Simulation summary

[rev-vdW-DF2] CsRb2YI6 (No. 146) (remark: doubtful): electron effective mass = 2.55 mₑ